Calculated properties

Crystal; Space group; System; Method; Remark; Result
α-cristobalite SiO2(101) with 4.9 single silanols per nm²; -; "etch step (*O)3SiF + HF(g) + H2O(g) → (*O)2SiF2 + *OH + H2O(g) (HF breaking the Si-O back bond, with H2O as the proton's relay; biaxially strained by +2%), 1.70 nm² cell"; rev-vdW-DF2//r2SCAN+rVV10; "not checked against measurements; a better way to the gas may need less"; E_des of the gaseous product 0.56 eV
TiN (100) (bare starting surface, added oxygen coverage 8.4 nm⁻²); -; recoil ejection of Ti from the surface, kick along the outward normal to the Ti atom, which has 1 Ti-N and 4 Ti-O bonds to the surface and lies 0.25 Å below the highest atom, 0.71 nm² cell at 0 K; r2SCAN+rVV10 on r2SCAN geometries; "not checked against measurements; the free atom's calculated spin isn't the real one's"; unrelaxed removal energy of neutral Ti (all atoms fixed) 18.56 eV
borosilicate glass with an atomic ratio B:Si = 4:15 (modeled as Si30B8O72); -; reaction Si-O + HCl → Si-Cl + H-O of one molecule with one Si-O bond, at one 1.62 Å bond picked for a low transition state, with the attacked Si bonded to 4 O, and the leaving O to 1 B and 1 Si at an angle of 136° to the bond, in the product; r2SCAN+rVV10; the glass is a bond-switching model; "d(Si–O) between the attacked and leaving atoms 3.51 Å; Si–Cl distance (attacked atom to the molecule's Cl) 2.05 Å; distance of the transferred hydrogen atom from the molecule's chlorine atom 2.25 Å; internuclear distance r from the migrating H to the leaving-group O 0.97 Å"
a-InGaO (In:Ga = 1:2); -; "Ga atom (bonded to 4 O; 3.72 Å from the defect) at an O vacancy holding one H (charge +1; as H on metal; the missing O was bonded to 2 In and 1 Ga; nearest metals Ga at 1.7 Å, In at 2.1 Å, In at 2.3 Å, Ga at 3.4 Å and Ga at 3.5 Å)"; r2SCAN meta-GGA; "not checked against measurements; a learned potential made the glass; without the cell's charged background, about 0.2 eV higher per unit of positive charge; with the core hole its sign may differ"; "initial-state contribution to the Ga 1s binding energy shift from the average over Ga atoms in the defect-free film -0.10 eV; initial-state chemical shift of the Ga 1s XPS binding energy from the same atom's defect-free value 0.09 eV"
divanadium nitride; P-31m; V_N–C complex, the lowest of the inequivalent N sites, C next to 6 V; RPBE on rescaled r2SCAN geometries; "not checked against measurements; the lowest interstitial has a host atom off its site, which may take a high barrier to reach; in the undisturbed crystal it would dissolve less, bind to vacancies more strongly and perhaps move faster"; "Eb of interstitial C to the vacancy (no ZPE, Eb > 0 for attraction) 1.99 eV; C–vacancy binding energy (relative to interstitial C, positive for attraction, with r2SCAN ZPE correction) 1.99 eV"
cubic aluminium antimonide; -; Mn_Al defect, charge -1, 5 unpaired electrons, no free-carrier scattering, 1e20 defects/cm³; r2SCAN + T-matrix and Boltzmann transport; "this method missed its lab check on dopants that give free carriers; the defect's scattering is probably a little low; leaves out scattering by the defect's spin or reorientation"; lattice thermal conductivity κL at room temperature including only the force-constant perturbation of the defect 34.3 W m-1 K-1
amorphous Ga2O3; -; "O atom (bonded to 3 Ga; 3.33 Å from the defect) at an O vacancy holding one H (charge -1; as H on metal; the missing O was bonded to 3 Ga; nearest metals Ga at 2.0 Å, Ga at 2.0 Å, Ga at 2.6 Å, Ga at 2.7 Å and Ga at 3.0 Å)"; r2SCAN meta-GGA; "such values missed their lab check; a learned potential made the glass; metals trap two of the electrons"; "C_Q(¹⁷O) 4.91 MHz; η (EFG) 0.65"
interstitial hydrogen near the interfaces of Si3N4 with the two polar faces of GaN; -; 4.7 Å into the amorphous Si3N4 from interface 2, the N face, (000-1), of GaN against Si3N4, bonded to 1 N at charge +1, bonded to 1 Si at charge -1; HISS; "one site in one model; shallow levels aren't counted"; "stable defect charge at EF − EV = 0, with EV that of GaN 1 e; stable charge state at the CBM of GaN -1 e"
elemental ruthenium; P6_3/mmc; random distribution of Mg on the Ru sublattice, 6.2 per 100 lattice sites; LDA on PBEsol geometries; -; N(EF) 0.83 states/(eV atom)
a single Au adatom on Mo(100); -; -; transition-state theory on RPBE with PBEsol's prefactor; the same calculation in r2SCAN+rVV10 missed its lab check on barriers; "per-path rate constant for hopping in the lowest-barrier direction at 25 °C 4e+06 s⁻¹; per-path rate constant for hopping in the lowest-barrier direction at 100 °C 5.1e+07 s⁻¹; per-path rate constant for hopping in the lowest-barrier direction at 250 °C 9.4e+08 s⁻¹; per-path rate constant for hopping in the lowest-barrier direction at 400 °C 4.7e+09 s⁻¹"
gaseous GaMe2(PH3); -; name: dimethyl(phosphine)gallium; binary-encounter-Bethe (BEB) theory on Hartree-Fock orbitals with an ωB97M-V threshold; this method missed its lab check; maximum total ionisation cross section by electron impact 14.5 Å²
amorphous In-Ga-Zn oxide (In:Ga:Zn = 1:3:6); -; "Zn atom (bonded to 4 O; 3.67 Å from the defect) at an O vacancy (charge +2; the missing O was bonded to 1 Ga and 3 Zn; nearest metals Zn at 2.2 Å, Ga at 2.3 Å, Zn at 2.5 Å, Zn at 2.6 Å and Ga at 3.1 Å)"; LAK on r2SCAN geometries; "such values missed their lab check; a learned potential made the glass; includes a lasting rearrangement of the glass"; C_Q(⁶⁷Zn) 21.3 MHz
In2O3 with an amorphous structure; -; In atom (bonded to 6 O at 2.08 to 2.48 Å), defect-free, quenched sample 5; HSE06 on r2SCAN geometries; "such values missed their lab check, which had only other elements; a learned potential made the glass"; ¹¹⁵In NMR quadrupolar coupling parameter C_Q 228 MHz
bare AlN(10-10); -; "band of the antisymmetric C-H stretch of CH3 bonded to N (mixed with the C-H stretch of CH3 bonded to N; the 3rd highest in wavenumber of 3 such; 2 modes per cell) at the reacting site after the step Hf(NMe2)4 → Hf(NMe2)3* + NMe2*, 0.9 nm² cell"; r2SCAN+rVV10; "not checked against measurements; the product may have lower forms"; infrared intensity per cell for polarization perpendicular to the surface 37 km/mol
amorphous-phase ZrO2; -; reaction Zr-O + H2S → Zr-SH + H-O of one molecule with one Zr-O bond, at one 2.23 Å bond picked for a low transition state, with the attacked Zr bonded to 6 O, and the leaving O to 4 Zr at angles of 96°, 100° and 121° to the bond, in the product; r2SCAN+rVV10; "a learned potential made the glass; other bonds change too; the attacked bond doesn't fully break"; "Bader charge on the attacked Zr atom 2.61 e; Bader charge on the leaving O atom -1.36 e; Bader charge on the S atom of the molecule -0.70 e; net Bader charge on the transferring H 0.60 e"
a-GaZnO (Ga:Zn = 2:1); -; "H atom (of a hydroxyl; nearest O at 0.988 and 1.63 Å; its O has Zn at 1.85 Å (which has 4 O), Zn at 1.95 Å (3 O)) at interstitial H (charge -1; as a hydroxyl; nearest metals Zn at 2.3 Å, Ga at 2.4 Å, Ga at 2.5 Å, Zn at 2.6 Å and Ga at 3.3 Å)"; LAK on r2SCAN geometries; "such values missed their lab check, which had only other elements; a learned potential made the glass; it may ionize in a larger cell; metals trap two of the electrons"; "²H quadrupole coupling C_Q (eQV_zz/h) 0.212 MHz; η (EFG) 0.06"
4H-SiC; P63mc; Sc on Si's site next to Si on C's site, in its lowest form at each charge; HSE06 hybrid DFT; "its two charges lie on unlike sites or axes; not checked against measurements"; "(+1/0) charge transition level above the VBM at -2% biaxial strain in the (001) plane 1.802 eV; (+1/0) charge transition level above the VBM at -1% strain under uniaxial stress along [100], most favorable defect orientation 1.146 eV"
pair of neutral Lu and Re atoms in vacuum; -; lowest electronic state found, head-on collision, by centre-of-mass energy; scalar-relativistic PBE0; not checked against measurements; "distance of closest approach r0 at E = 300 eV 0.970 Å; distance of closest approach r0 at E = 1000 eV 0.751 Å; distance of closest approach r0 at E = 3000 eV 0.573 Å"
ordinary Ge–Ge bond in the vicinity of the interface of nitrided GeO2 with (001) germanium; -; 1.1 Å into the Ge from interface 2, total charge 0, reaction: among the atoms of Ge-Ge + NH3, a step that breaks Ge-N, Ge-Ge and N-H and forms Ge-H, Ge-H, Ge-O and Ge-N; r2SCAN meta-GGA; "one path at one site in one model; an end point may not be fully relaxed; not checked against measurements"; final-state energy, EFS, with the bare neutral site and NH3 in the gas phase as the energy zero 1.27 eV
hydroxylated monoclinic HfO2(-111), with 2.3 terminal OH and 2.3 bridging OH per nm²; -; "band of the symmetric Si-Cl stretch of Cl bonded to Si (mixed with the Hf-O stretch of O bonded to Hf and Si; Si-Si stretch of Si bonded to three Cl and Si; the higher in wavenumber of 2 such; one mode per cell) at the reacting site after the step O-H* + Si2Cl6 → O-Si(SiCl3)Cl2* + HCl (SiCl3 = trichlorosilyl), 1.3 nm² cell"; r2SCAN+rVV10; the product may have lower forms; "mean length of the bonds involved in the stretch 2.055 Å; Cartesian interatomic force constant along the bond 14.1 eV/Å²; share of the assigned vibration in the band 32 %"
Re(0001) at a terrace loading of 8.6 F/nm²; -; etch step *ReF4 + *F → ReF5(g) (the Re is an adatom, and takes F from the terrace), 1.05 nm² cell; r2SCAN+rVV10; "not checked against measurements; the open-shell product is less sure; the reference surface relaxed to a lower form; the surface rearranged as it relaxed"; effective barrier including desorption, defined as the largest rise from any state to a later state 3.77 eV
carbon; Fd-3m; Re_C defect, net spin 2 μB at charge +1 and 1 μB at charge 0; DD-r2SCAN; -; "(+/0) charge transition level above the VBM 1.74 eV; (+/0) charge transition level below the CBM 3.85 eV"
wurtzite zinc monoxide; -; Bi_Zn defect, net spin 0 μB at charge +3 and 1 μB at charge +2; r2SCAN + one-dimensional multiphonon theory with HSE06 coupling; "one charge would lose its carrier to a band; other routes probably dominate; such values missed their lab check badly, and real capture can be far faster"; electron-capture cross section of the +3 charge state at room temperature, direct multiphonon process 7.7e-19 cm²
thermal ALD, film: RuAl, starting surface: RuAl(110), mixed Al/Ru termination, pulse sequence: RuO4, AlH(CH3)2; -; doses: 10 Pa for 2 s then 100 Pa for 10 s, with 5 s purges; a mean-field microkinetic model on rev-vdW-DF2 (worse than guessing on published processes); "this model missed its lab check; saturation is unsure, as dense layers rebuild the surface; self-limited growth, off the film's composition, with solid C favoured; the cycles swing, perhaps falsely, and their mean is taken"; "net number of Al atoms deposited per unit area per cycle at 200 °C 8.3 atoms/nm²; net number of Ru atoms deposited per unit area per cycle at 200 °C 3.3 atoms/nm²"
alpha-aluminum(III) oxide; R-3c; La_Al-O_i complex, charge -1, spin 1/2, about C1 symmetry, nucleus: Al with 7 O at 1.84 to 2.12 Å, 1.85 Å from the atom with the most spin; HSE06 hybrid DFT; "this charge is never the stable one; the isotropic part lacks core polarization"; "principal ²⁷Al hyperfine coupling of smallest magnitude -27.2 MHz; intermediate-magnitude principal component of A(²⁷Al) -30.6 MHz; largest-magnitude principal value of the ²⁷Al hyperfine tensor -31.7 MHz"
CF4 on 1 ML Cl-capped Si(111) (one Cl atop each top Si); -; coverage 0.87 per nm², intact; rev-vdW-DF2//r2SCAN+rVV10; not checked against measurements; E_slab+ads − E_slab − E_ads,free -0.12 eV
NO on GaN(0001) where each top Ga atom carries either OH (three in four) or H2O (one in four); -; coverage 0.95 per nm², intact; r2SCAN+rVV10; "not checked against measurements; the slab has an unscreened polarization field; the surface is metastable, as it has a lower form"; E_slab+ads − E_slab − E_ads,free -0.22 eV
dissociation of adsorbed AlCl2I into AlClI* and Cl* on Al-terminated NiAl(100); -; -; harmonic transition-state theory on rev-vdW-DF2; this method missed its lab check on barriers; "lg(k_fwd/s⁻¹) at 200 °C 10.2; lg(k_fwd/s⁻¹) at 300 °C 10.7; lg(k_fwd/s⁻¹) at 400 °C 11.0; log10(k_rev/s⁻¹) at 300 °C, per site at unit coverages 9.8; common logarithm of the reaction probability per molecule striking the surface from the gas at 300 °C 0.0"
reaction AlH(acac)* → Al(acac)* + H* on Al/Cu-terminated θ-CuAl2(101); -; acac: acetylacetonate; harmonic transition-state theory on optB88-vdW//rev-vdW-DF2; the same calculation in rev-vdW-DF2 missed its lab check on barriers; "lg(k_fwd/s⁻¹) at 200 °C 5.8; lg(k_fwd/s⁻¹) at 300 °C 7.5; lg(k_fwd/s⁻¹) at 400 °C 8.6; log10(k_rev/s⁻¹) at 300 °C, per site at unit coverages 11.0"
CCHC* dissociation into CHC* and C* on Si-terminated HfSi(210), cell axes b < c < a; -; -; r2SCAN+rVV10//rev-vdW-DF2; "not checked against measurements; the surface itself rearranges"; surface reaction energy ΔE, each adsorbate in its own cell 0.92 eV
Me3In adsorbed on clean Ni(100); -; coverage 1.04 per nm², intact; r2SCAN+rVV10; at best metastable, as a reacted form is lower in r2SCAN+rVV10; "adsorbate net charge from Bader analysis 0.03 e; ΔWF on adsorption -1.28 eV; absolute net spin population of the adsorbate from Hirshfeld analysis 0.03 μB"
MgZnO2 (Pmc21) with 6.25% of the O sites occupied by Cl (2.6×10²¹ cm⁻³); -; ordered alloy, periodic array of neutral dopants, site beside 2 Mg and 2 Zn, at the undoped r2SCAN lattice, site symmetry m, no spin-orbit coupling; r2SCAN meta-GGA; "the same calculation in HSE06 missed its lab check; another form is close in energy, and other methods may prefer it"; calculated change in Eg with doping (host-like valence edge to host-like conduction edge) 0.150 eV